Computed values

According to HSE06 on r2SCAN geometries, an O atom (bonded to 3 In and 1 Ga; to 2 In and 1 Ga without the defect; 2.51 Å from the defect) at an O vacancy holding one H (charge -1; as H on metal; the missing O was bonded to 2 In and 1 Ga; nearest metals Ga at 1.9 Å, In at 2.0 Å, In at 2.2 Å, Zn at 3.3 Å and Zn at 3.4 Å) in low-density amorphous InGaZnO4 (4.75 g/cm³) (remark: such values missed their lab check; a learned potential made the glass; the structure isn't a minimum in HSE06; metals trap two of the electrons, and in HSE06 such forms are almost never as stable as charge +1) has a quadrupole coupling C_Q of ¹⁷O of 3.35 MHz.